Simulation summary

According to r2SCAN, of the electrons alone, at long wavelengths, Y3ScO6 in Ia-3 has a Δn of 0.000 and an optical refractive index of 1.971.
According to r2SCAN+rVV10, Mg3CdTe4 in P-4m2 has a G-modulus of 13 GPa and a modulus of elasticity of 36 GPa.
According to r²SCAN, GdRu2Si in Cmcm (remark: the magnetic order is undecided) has a magnetic moment per atom of 0.00 μ_B/atom.
According to r²SCAN, La4Zn3O9 in C2/c (element: O) has an energy to create one oxygen vacancy on a crystal facet of 3.06 eV.
According to r²SCAN, a neutral S vacancy in Sc2SeS2 in Fddd (S-rich) has a formation energy E_f of 3.96 eV.
At the r2SCAN, averaged at 300 K, over all directions level, Ba3GeO5 in I4/mcm shows a mean hole effective mass m_h* of 1.40 mₑ.
At the r²SCAN level, Ca5MgO6 in C2/m shows a density of 3.41 g/cm³, a decomposition energy (negative if stable) of 58 meV/atom and a cohesive energy (E_coh) of 5.55 eV/atom.
At the r²SCAN level, the (112) facet of CaCuZnGe2 in I-4m2 shows a work function φ of 4.28 eV.
According to an optimally tuned hybrid (PBE-based), boron monoselenide in R-3m has a tuned percentage of short-range HF exchange of 30.6 % and a position variance ⟨r²⟩ − ⟨r⟩² of the tuning Wannier function of 2.21 Å².
At the r2SCAN+rVV10 level, Li2MgSi in P-43m shows a magnetic moment per atom of 0.00 μ_B/atom.
According to r2SCAN+U, PbCo15(CO3)16 in R-3 has an average volume per atom of 9.7 A^3/atom.
According to r²SCAN, Al15Sn8NbO32 in P1 has a formation energy of -2.61 eV/atom.
At the r²SCAN level, the (112) facet of La2IrPd3Ge4 in P4mm shows a surface energy σ of 1.14 J m⁻².
At the r2SCAN+rVV10 level, BiSnSe2I in Pnma shows a G-modulus of 12 GPa and a modulus of elasticity of 30 GPa.
According to r²SCAN, Cd4TeSe2S in I-42m (remark: no self-trapped carrier was found) has a self-trapping energy of the hole polaron of 0.00 eV.
At the r2SCAN+rVV10 level, Pt5ZnAs in P4/mmm shows a G-modulus of 77 GPa and a modulus of elasticity of 208 GPa.